First-principles data

Crystal & Case & Functional & Remark & Result \\
\hline
Mo(110), with half a layer of O in threefold hollows (2×1) & Xe atom (no bond to the surface) of reacted XeF2 (split into Xe (with no bond to the surface) and 2 × F (on Mo)), coverage 0.89 per nm² & PBEsol ΔSCF on r2SCAN+rVV10 geometries & its lab check passed, but had no case like this; other products may be lower & Fermi-referenced Xe 3d5/2 XPS binding energy calibrated to a single measured peak 669.79 eV \\
bare, unpassivated (001) surface of the C54 polymorph of TiSi$_2$ & Xe atom (bonded to Ti of the surface) of reacted XeF2 (split into Xe (on Ti) and 2 × F (on Ti)), coverage 0.64 per nm² & RPBE ΔSCF on r2SCAN+rVV10 geometries & its lab check passed, but had no case like this; the thin slab distorts; the surface is metastable, as it has a lower form; other products may be lower & Fermi-referenced Xe 3d5/2 XPS binding energy calibrated to a single measured peak 671.07 eV \\
Si(100)-(2×1), with one OH and one H on each dimer, and every OH on the same side of the row & Xe atom (no bond to the surface) of reacted XeF2 (split into Xe (with no bond to the surface) and 2 × F (on Si)), coverage 0.85 per nm² & HSE06 ΔSCF on r2SCAN+rVV10 geometries & its lab check passed, but had no case like this; other products may be lower & Xe 3d5/2 core ionization energy (relative to the vacuum level of the surface with no adsorbate, calibrated using one experimental peak) 674.85 eV \\
gaseous xenon difluoride (XeF2) & Xe atom (bonded to 2 F), isolated molecule & PBEsol ΔSCF on r2SCAN+rVV10 geometries & its lab check passed, but lacked some of these elements & Xe 3d5/2 binding energy (referenced to the vacuum level, calibrated to one measured line) 679.48 eV \\
(101) face of alpha-cristobalite (SiO$_2$) bearing 4.9 silicon-bonded CH$_3$ groups per square nanometer & Xe atom (in FXe; bonded to F, and to C of the surface) of reacted XeF2 (split into CH3FXe (with CH3 from the slab, with no bond to the surface) and F (on Si)), coverage 0.61 per nm² & PBEsol ΔSCF on r2SCAN+rVV10 geometries & its lab check passed, but had no case like this; other products may be lower & Xe 3d5/2 core ionization energy (relative to the vacuum level of the surface with no adsorbate, calibrated using one experimental peak) 676.70 eV \\
bare Cu(111) slab & Xe atom (no bond to the surface) of reacted XeF2 (split into Xe (with no bond to the surface) and 2 × F (on Cu)), coverage 1.14 per nm² & PBEsol ΔSCF on r2SCAN+rVV10 geometries & its lab check passed, but had no case like this; other products may be lower & Fermi-referenced Xe 3d5/2 XPS binding energy calibrated to a single measured peak 669.91 eV \\